Simulation summary

amorphous In-Zn oxide (In:Zn = 1:5), O atom (bonded to 1 In and 3 Zn at 1.94 to 2.17 Å) (the lower in coupling of 2 such), defect-free, quenched sample 1
functional: r2SCAN with semicore states
remark: such values missed their lab check; a learned potential made the glass
nuclear quadrupole coupling constant C_Q of ¹⁷O: -2.90 MHz

amorphous oxide with a metal composition of In:Ga:Zn = 3:2:1, O atom (bonded to 2 Ga and 1 Zn; 2.79 Å from the defect) at interstitial H (charge +1; as a hydroxyl; nearest metals Ga at 2.4 Å, In at 2.6 Å, Zn at 2.6 Å, Ga at 2.8 Å and In at 3.1 Å)
functional: LAK on r2SCAN geometries
remark: such values missed their lab check; a learned potential made the glass
nuclear quadrupole coupling constant C_Q of ¹⁷O: 4.00 MHz